DFT results

| Formula | Case | Functional | Remark | Result |
|---|---|---|---|---|
| amorphous In-Ga-Zn oxide (In:Ga:Zn = 3:2:1) | O atom (bonded to 1 In and 2 Ga at 1.82 to 2.25 Å), defect-free, quenched sample 5 | LAK on r²SCAN geometries | such values missed their lab check; a learned potential made the glass | quadrupole coupling C_Q of ¹⁷O 4.95 MHz |
| amorphous InGaO_x (In/Ga = 1/5) | O atom (neighbours Ga at 1.93 Å (which has 4 O), Ga at 1.96 Å (4 O), Ga at 2.00 Å (5 O); 1.98 Å from the defect) at an O vacancy (charge +2; the missing O was bonded to 3 Ga; nearest metals Ga at 1.8 Å, Ga at 2.0 Å, Ga at 2.3 Å, Ga at 2.5 Å and Ga at 3.2 Å) | LAK on r²SCAN geometries | such values missed their lab check; a learned potential made the glass; includes a lasting rearrangement of the glass | quadrupole coupling C_Q of ¹⁷O 4.70 MHz; field-gradient asymmetry η 0.87 |
| amorphous GaZnO_x (Ga/Zn = 1/5) | O atom (bonded to 1 Ga and 3 Zn at 1.89 to 2.08 Å), melt-quench model no. 5, without defects | LAK on r²SCAN geometries | such values missed their lab check; a learned potential made the glass | quadrupole coupling C_Q of ¹⁷O -2.95 MHz |
| amorphous In-Zn oxide (In:Zn = 5:1) | O atom (bonded to 3 In; to 4 In without the defect; 3.64 Å from the defect) at interstitial H (charge +1; as a hydroxyl; nearest metals Zn at 2.3 Å, In at 2.4 Å, In at 2.4 Å, In at 2.6 Å and In at 3.7 Å) | r2SCAN | such values missed their lab check; a learned potential made the glass | quadrupole coupling C_Q of ¹⁷O 5.35 MHz; field-gradient asymmetry η 0.43 |
| amorphous GaZnO_x (Ga/Zn = 1/2) | O atom (bonded to 1 Ga and 3 Zn; 2.94 Å from the defect) at an O vacancy holding one H (charge +1; as H on metal; the missing O was bonded to 1 Ga and 3 Zn; nearest metals Zn at 1.7 Å, Zn at 2.3 Å, Zn at 2.5 Å, Zn at 2.6 Å and Ga at 3.3 Å) | LAK on r²SCAN geometries | such values missed their lab check; a learned potential made the glass; includes a lasting rearrangement of the glass | quadrupole coupling C_Q of ¹⁷O -0.78 MHz |
| amorphous indium gallium zinc oxide with an atomic ratio of In:Ga:Zn = 1:2:1 | O atom (bonded to 1 In, 2 Ga and 1 Zn; 2.97 Å from the defect) at an O vacancy (charge +2; the missing O was bonded to 1 In, 1 Ga and 1 Zn; nearest metals Zn at 2.4 Å, Ga at 2.8 Å, In at 2.9 Å, Ga at 3.1 Å and Ga at 3.2 Å) | HSE06 on r²SCAN geometries | such values missed their lab check; a learned potential made the glass; the sign means little, as η is near 1 | quadrupole coupling C_Q of ¹⁷O -2.68 MHz |
| amorphous In-Ga oxide (In:Ga = 2:1) | O atom (bonded to 3 In and 1 Ga; 3.67 Å from the defect) at an O vacancy (charge 0; the missing O was bonded to 1 In and 2 Ga; nearest metals In at 1.8 Å, Ga at 1.8 Å, Ga at 2.7 Å, Ga at 3.0 Å and In at 3.6 Å) | HSE06 on r²SCAN geometries | such values missed their lab check; a learned potential made the glass; the structure isn't a minimum in HSE06; it may ionize in a larger cell | quadrupole coupling C_Q of ¹⁷O -2.62 MHz |
| amorphous InZnO_x (In/Zn = 1/3) | O atom (bonded to 1 In and 3 Zn at 1.94 to 2.15 Å), melt-quench model no. 6, without defects | r²SCAN with semicore states | such values missed their lab check; a learned potential made the glass | quadrupole coupling C_Q of ¹⁷O -2.14 MHz |
| amorphous indium gallium zinc oxide with an atomic ratio of In:Ga:Zn = 2:3:1 | O atom (bonded to 3 In and 1 Zn; 3.69 Å from the defect) at an O vacancy holding one H (charge -1; as H on metal; the missing O was bonded to 1 In, 1 Ga and 1 Zn; nearest metals In at 1.8 Å, Zn at 2.1 Å, Ga at 2.3 Å, In at 3.2 Å and In at 3.3 Å) | r2SCAN | such values missed their lab check; a learned potential made the glass; it may ionize in a larger cell; metals trap two of the electrons, and in HSE06 such forms are almost never as stable as charge +1; includes a lasting rearrangement of the glass | quadrupole coupling C_Q of ¹⁷O -3.74 MHz; field-gradient asymmetry η 0.62 |
| amorphous InGaO_x (In/Ga = 1/2) | O atom (bonded to 2 In and 1 Ga; 3.10 Å from the defect) (the lower in coupling of 2 such) at an O vacancy holding one H (charge -1; as H on metal; the missing O was bonded to 1 In and 2 Ga; nearest metals Ga at 1.8 Å, In at 2.1 Å, Ga at 2.4 Å, In at 3.0 Å and Ga at 3.6 Å) | LAK on r²SCAN geometries | such values missed their lab check; a learned potential made the glass; it may ionize in a larger cell; metals trap two of the electrons, and in HSE06 such forms are almost never as stable as charge +1 | quadrupole coupling C_Q of ¹⁷O 4.74 MHz |
| amorphous GaZnO_x (Ga/Zn = 5/1) | O atom (bonded to 3 Ga at 1.83 to 1.95 Å) (the highest in coupling of 3 such), melt-quench model no. 4, without defects | r²SCAN with semicore states | such values missed their lab check; a learned potential made the glass | quadrupole coupling C_Q of ¹⁷O 5.43 MHz |
| amorphous indium gallium zinc oxide with an atomic ratio of In:Ga:Zn = 2:1:2 | O atom (bonded to 3 In and 1 Zn; 3.29 Å from the defect) at two interstitial H from a split H2 (charge 0; as one H on metal and a hydroxyl; the metals nearest to either H are Zn at 1.6 Å, In at 2.7 Å, In at 2.8 Å, Zn at 2.8 Å and In at 3.1 Å) | LAK on r²SCAN geometries | such values missed their lab check; a learned potential made the glass | quadrupole coupling C_Q of ¹⁷O 2.43 MHz |
| amorphous In-Ga-Zn oxide (In:Ga:Zn = 1:3:6) | O atom (neighbours Ga at 1.86 Å (which has 4 O), Zn at 1.91 Å (4 O), Zn at 2.00 Å (4 O), Zn at 2.14 Å (5 O); 3.31 Å from the defect) at an O vacancy with one H 3.7 Å away (charge -1; as H on metal; the missing O was bonded to 1 Ga and 3 Zn; the metals nearest to the vacant site are Ga at 1.3 Å, Ga at 1.7 Å, Zn at 2.3 Å, Zn at 3.3 Å and Zn at 3.4 Å) | LAK on r²SCAN geometries | such values missed their lab check; a learned potential made the glass; metals trap two of the electrons, and in HSE06 such forms are almost never as stable as charge +1 | quadrupole coupling C_Q of ¹⁷O 2.08 MHz; field-gradient asymmetry η 0.67 |
| amorphous GaZnO_x (Ga/Zn = 1/1) | O atom (bonded to 1 Ga and 3 Zn; 3.64 Å from the defect) at interstitial H (charge -1; as a hydroxyl; nearest metals Zn at 2.4 Å, Zn at 2.4 Å, Zn at 2.6 Å, Zn at 2.7 Å and Zn at 3.2 Å) | LAK on r²SCAN geometries | such values missed their lab check; a learned potential made the glass; metals trap two of the electrons; includes a lasting rearrangement of the glass; the sign means little, as η is near 1 | quadrupole coupling C_Q of ¹⁷O 2.26 MHz |
| amorphous InZnO_x (In/Zn = 1/2) | O atom (bonded to 1 In and 3 Zn; 3.34 Å from the defect) at an O vacancy holding two H (charge +2; as one H on metal and a hydroxyl; the missing O was bonded to 2 In and 1 Zn; nearest metals Zn at 1.9 Å, In at 2.0 Å, In at 2.0 Å, In at 3.2 Å and Zn at 3.9 Å) | r2SCAN | such values missed their lab check; a learned potential made the glass; the sign means little, as η is near 1 | quadrupole coupling C_Q of ¹⁷O 1.82 MHz; field-gradient asymmetry η 0.99 |
| amorphous Ga-Zn oxide (Ga:Zn = 2:1) | O atom (bonded to 2 Ga and 1 Zn at 1.83 to 1.96 Å) (the lower in coupling of 2 such), defect-free, quenched sample 8 | r²SCAN with semicore states | such values missed their lab check; a learned potential made the glass | quadrupole coupling C_Q of ¹⁷O -4.80 MHz |
| InGaZnO$_{4}$ (amorphous, quench rate = 3 K/ps) | O atom (bonded to 2 Ga and 1 Zn; 2.84 Å from the defect) at an O vacancy holding one H (charge +1; as H on metal; the missing O was bonded to 1 In, 1 Ga and 1 Zn; nearest metals Ga at 1.9 Å, Zn at 1.9 Å, In at 2.2 Å, Ga at 3.5 Å and Ga at 3.5 Å) | LAK on r²SCAN geometries | such values missed their lab check; a learned potential made the glass | quadrupole coupling C_Q of ¹⁷O 4.93 MHz |
| amorphous In-Ga oxide (In:Ga = 3:1) | O atom (bonded to 1 In and 2 Ga; 2.91 Å from the defect) at an O vacancy holding one H (charge -1; as H on metal; the missing O was bonded to 2 In and 2 Ga; nearest metals Ga at 1.8 Å, In at 2.3 Å, In at 2.6 Å, Ga at 3.4 Å and Ga at 3.5 Å) | r2SCAN | such values missed their lab check; a learned potential made the glass; the structure isn't a minimum in HSE06; it may ionize in a larger cell; metals trap two of the electrons, and in HSE06 such forms are almost never as stable as charge +1; includes a lasting rearrangement of the glass | quadrupole coupling C_Q of ¹⁷O 3.80 MHz; field-gradient asymmetry η 0.30 |
| amorphous In-Zn oxide (In:Zn = 1:5) | O atom (bonded to 2 In and 3 Zn; 3.53 Å from the defect) at interstitial H (charge +1; as a hydroxyl; nearest metals Zn at 2.3 Å, Zn at 2.4 Å, Zn at 2.5 Å, Zn at 2.6 Å and Zn at 3.1 Å) | LAK on r²SCAN geometries | such values missed their lab check; a learned potential made the glass; the sign means little, as η is near 1 | quadrupole coupling C_Q of ¹⁷O 1.09 MHz |
| amorphous indium gallium zinc oxide with an atomic ratio of In:Ga:Zn = 1:4:1 | O atom (bonded to 3 Ga at 1.84 to 1.91 Å) (the 3rd highest in coupling of 3 such), melt-quench model no. 4, without defects | r²SCAN with semicore states | such values missed their lab check; a learned potential made the glass | quadrupole coupling C_Q of ¹⁷O 3.96 MHz |
| amorphous In-Ga-Zn oxide (In:Ga:Zn = 1:1:4) | O atom (bonded to 2 Ga and 1 Zn; 3.18 Å from the defect) at an O vacancy (charge 0; the missing O was bonded to 1 Ga and 2 Zn; nearest metals Ga at 1.5 Å, Zn at 1.7 Å, Zn at 2.2 Å, Zn at 3.1 Å and Zn at 3.2 Å) | HSE06 on r²SCAN geometries | such values missed their lab check; a learned potential made the glass | quadrupole coupling C_Q of ¹⁷O 3.42 MHz |
| amorphous indium gallium zinc oxide with an atomic ratio of In:Ga:Zn = 1:1:2 | O atom (bonded to 4 In; 3.23 Å from the defect) at an O vacancy holding two H (charge +2; as one H on metal and a hydroxyl; the missing O was bonded to 1 Ga and 2 Zn; nearest metals Ga at 1.9 Å, Zn at 2.0 Å, Zn at 2.5 Å, Ga at 3.3 Å and Zn at 3.4 Å) | LAK on r²SCAN geometries | such values missed their lab check; a learned potential made the glass | quadrupole coupling C_Q of ¹⁷O -3.45 MHz |
| amorphous In-Ga oxide (In:Ga = 1:1) | O atom (bonded to 2 In and 1 Ga; 2.70 Å from the defect) at an O vacancy (charge 0; the missing O was bonded to 3 In and 1 Ga; nearest metals Ga at 1.6 Å, In at 2.1 Å, In at 2.6 Å, In at 2.6 Å and Ga at 3.6 Å) | LAK on r²SCAN geometries | such values missed their lab check; a learned potential made the glass | quadrupole coupling C_Q of ¹⁷O 4.84 MHz |
| amorphous indium gallium zinc oxide with an atomic ratio of In:Ga:Zn = 4:2:3 | O atom (bonded to 1 Ga and 2 Zn; 3.63 Å from the defect) at an O vacancy (charge 0; the missing O was bonded to 2 In and 2 Zn; nearest metals Zn at 1.8 Å, In at 1.9 Å, Zn at 2.1 Å, In at 2.4 Å and Ga at 3.4 Å) | LAK on r²SCAN geometries | such values missed their lab check; a learned potential made the glass | quadrupole coupling C_Q of ¹⁷O 4.21 MHz |
| amorphous In-Ga-Zn oxide (In:Ga:Zn = 10:1:1) | O atom (bonded to 2 Ga and 1 Zn; 2.88 Å from the defect) at interstitial H (charge -1; as H on metal; nearest metals In at 1.9 Å, In at 2.1 Å, Ga at 2.3 Å, Ga at 2.6 Å and In at 2.8 Å) | r2SCAN | such values missed their lab check; a learned potential made the glass; usually not the lowest form at this charge | quadrupole coupling C_Q of ¹⁷O 3.76 MHz; field-gradient asymmetry η 0.76 |
| amorphous Ga2O3 | O atom (bonded to 3 Ga; 2.53 Å from the defect) at interstitial H (charge -1; as H on metal; nearest metals Ga at 1.6 Å, Ga at 1.8 Å, Ga at 2.8 Å, Ga at 2.9 Å and Ga at 3.0 Å) | LAK on r²SCAN geometries | such values missed their lab check; a learned potential made the glass; usually not the lowest form at this charge | quadrupole coupling C_Q of ¹⁷O 4.94 MHz |
| amorphous indium gallium zinc oxide with an atomic ratio of In:Ga:Zn = 2:1:3 | O atom (bonded to 1 In, 1 Ga and 2 Zn; 3.96 Å from the defect) at an O vacancy holding two H (charge +2; as one H on metal and a hydroxyl; the missing O was bonded to 3 In and 1 Zn; nearest metals In at 2.0 Å, Zn at 2.3 Å, In at 2.4 Å, In at 2.8 Å and Zn at 2.8 Å) | r2SCAN | such values missed their lab check; a learned potential made the glass | quadrupole coupling C_Q of ¹⁷O 1.05 MHz; field-gradient asymmetry η 0.85 |
| amorphous In-Ga-Zn oxide (In:Ga:Zn = 1:3:2) | O atom (bonded to 1 In, 1 Ga and 2 Zn; 2.97 Å from the defect) at interstitial H (charge +1; as a hydroxyl; nearest metals Zn at 2.3 Å, In at 2.6 Å, Ga at 2.8 Å, Zn at 2.9 Å and Ga at 2.9 Å) | r2SCAN | such values missed their lab check; a learned potential made the glass; includes a lasting rearrangement of the glass | quadrupole coupling C_Q of ¹⁷O 3.11 MHz; field-gradient asymmetry η 0.83 |